| crystal | space group | case | functional | remark | result |
|---|---|---|---|---|---|
| one Ir atom on suspended single-layer 1H-TaS2 with one O substituting for S on the upper side | - | adsorbed from below | rev-vdW-DF2 | the same calculation in r2SCAN+rVV10 missed its lab check | vertical displacement from the sheet midplane, upward positive -1.71 Å |
| beta-Si3N4 | No. 176 | silicon on the nitrogen site complexed with a nitrogen vacancy (Si(N)–V(N)), charge -1, spin 1/2, on the N site with 3 Si at a mean 1.74 Å and the N site with 3 Si at a mean 1.74 Å, about C1 symmetry, nucleus: N with 3 Si at 1.73 to 1.74 Å, 6.03 Å from the atom with the most spin | r²SCAN on HSE06 geometries | this charge is never the stable one; in a test radical the isotropic part was over 25% off the all-electron value | a_iso(¹⁴N) 8.32 MHz; dipolar hyperfine coupling T of ¹⁴N (A∥ = A_iso + 2T) 0.77 MHz |